At the DFT-PBEsol level, a Nb-on-Ru substitution (NbRu) in Ru2Al3 (I4/mmm) (1 out of 10) shows a density of states within about 0.4 eV of the Fermi level of 0.311 states/eV per atom. At the DFT-r2SCAN level, a Ru-on-Co substitution (RuCo) in BaCoGa6 (P4/mmm) (1 out of 4) shows a lattice constant a of 4.334 Å, a mean distance from the doped site to its 8 nearest neighbours of 2.584 Å and a change in volume per atom of 1.290 %.